Calculated properties

Nb3 O8 Ru1 (Immm, No. 71) | DFT (LDA) | elastic-constant Debye temperature T_D 578.9 K